First-principles data

Zr2SnPt (space group Amm2), superlattice period 3 + 3
functional: DFT (PBEsol)
Pt–neighbour distance averaged over the 9 closest atoms: 2.851 Å